First-principles data

Task: estimate the r2SCAN shifted to the HSE06 gap + spin-orbit coupling result for Cs2ThAt6 (No. 225).
Answer: refractive index extrapolated to infinite wavelength 2.16, high-frequency dielectric constant 4.66, index of refraction n for 589 nm light 2.33, direct-transition absorption onset at α = 1 × 10⁴ cm⁻¹ 2.78 eV, calculated E_onset − Eg 0.08 eV and direct-transition absorption onset at α = 10 × 10⁴ cm⁻¹ 3.06 eV

Q: What does r2SCAN + spin-orbit coupling give for KLiSiP2 (No. 12)?
A: The r2SCAN-calculated gap including spin-orbit effects is 0.71 eV.

Q: What does r2SCAN give for ScNi4Ir (No. 216)?
A: The density of states at the Fermi level with spin-orbit coupling is 1.01 per eV per atom and the SOC-corrected cohesive energy is 5.09 eV per atom.

Q: What does r2SCAN give for NbMn2Pd9 (No. 123)?
A: The bulk modulus B is 174 GPa.

Task: estimate the r2SCAN result for SrYb(CN2)Br2 (No. 8).
Answer: minimum carbon–nitrogen bond distance d_min 1.23 Å, minimum ytterbium–nitrogen bond distance d_min 2.48 Å, minimum strontium–nitrogen bond distance d_min 2.60 Å, minimum ytterbium–bromine bond distance d_min 3.02 Å and minimum strontium–bromine bond distance d_min 3.08 Å

Q: What does r2SCAN+rVV10 give for Ag2ZnGeTe4 (No. 82)?
A: The in-plane electron effective mass m*ab is 0.17 m₀ and the electron effective mass along [001] is 0.15 m₀.

Task: estimate the r2SCAN result for Er3O2F5 (Pnma).
Answer: C11 230 GPa, C12 73.1 GPa, C13 98.0 GPa, C22 187 GPa, C23 73.2 GPa and C33 193 GPa

Task: estimate the r2SCAN result for Ba5CaZn4 (No. 123).
Answer: Bader volume averaged over Ba sites 33.7 Å³, Bader volume averaged over Ca sites 58.1 Å³ and Bader volume averaged over Zn sites 37.7 Å³

Q: What does r2SCAN give for BaIrSn (No. 12)?
A: The bulk modulus B is 40 GPa.

Q: What does r2SCAN give for Y2Co5Ge4 (No. 69)?
A: The ωp is 2.28 eV, the square root of the mean-square Fermi velocity is 2.79 ×10⁵ m/s, the ρ0λ product is 28.2 ×10⁻¹⁶ Ω m², the minimum plasma frequency is 1.94 eV, the max. plasma freq. is 2.64 eV and the ρ0λ along the best axis is 24.7 ×10⁻¹⁶ Ω m².

Task: estimate the r2SCAN result for ScZrAu2 (No. 123).
Answer: total magnetic moment per atom 0.00 μ_B/atom

Q: What does r2SCAN+U give for Ni5SnO4(BO3)2 (Pnma)?
A: The pressure coefficient of the band gap dE_g/dP is 18.2 meV/GPa, the calculated derivative of the band gap with respect to ln V is -3.26 eV, the logarithmic volume derivative of the magnetic moment is 0.04 and the bulk modulus of elasticity is 179 GPa.

Q: What does r2SCAN+rVV10 give for RbTlPdBr4 (No. 47)?
A: The ratio of bulk modulus to shear modulus is 1.83, the P-wave velocity VP is 2.34 km s⁻¹, the vt is 1.32 km s⁻¹, the average sound speed v_avg is 1.46 km s⁻¹, the θ_Debye is 134 K and the κL,min is 0.26 W/mK.

Q: What does r2SCAN+rVV10 give for C11H10N2O2 (Cc)?
A: The E_f is -0.12 eV per atom.

Task: estimate the r2SCAN result for Na2Te2O7 (Imma).
Answer: average electron effective mass 0.46 m₀

Task: estimate the r2SCAN result for Ca3Co3N5 (No. 2).
Answer: total magnetic moment per atom 0.00 μ_B/atom

Task: estimate the r2SCAN result for Ti4Ni2N (Fd-3m).
Answer: volume per atom 12.7 Å³ per atom

Q: What does r2SCAN give for La3Ru2B2N3 (No. 139)?
A: The B 2p orbital occupancy per atom is 2.0, the centre of gravity of the occupied B 2p states with respect to the Fermi energy is -4.20 eV, the N 2p orbital occupancy per atom is 3.9 and the centre of gravity of the occupied N 2p states with respect to the Fermi energy is -3.12 eV.

Task: estimate the r2SCAN+rVV10 result for Ba(H2S)(SH)2 (No. 26).
Answer: average net Bader charge per Ba atom 1.53 e, average net Bader charge per H atom 0.04 e and average net Bader charge per S atom -0.56 e

Q: What does r2SCAN+rVV10 give for nickel phosphorus trisulfide (NiPS3) (No. 148)?
A: The hole eff. mass (ab plane) is 1.7 m₀ and the mh* along c is 3.3 m₀.

Task: estimate the r2SCAN result for EuSbO2I (No. 63).
Answer: Js 0.75 T

Task: estimate the r2SCAN result for ScPTe (No. 62).
Answer: L* 76, CIELAB a* -1, CIELAB yellow-blue coordinate b* 0.00 and C* 1

Task: estimate the r2SCAN result for Sc3Mg2Pd (No. 65).
Answer: absorption cross section per particle volume (C_abs/V) for a small sphere immersed in water, 400 to 700 nm 27 μm²/μm³ and absorption cross section per particle volume (C_abs/V) for a small sphere immersed in water, 700 to 1350 nm 6.6 μm²/μm³

Task: estimate the r2SCAN result for AuSb2P (Cm).
Answer: wavelength of the dip in reflectivity 550 nm and minimum reflectance of the dip 65 %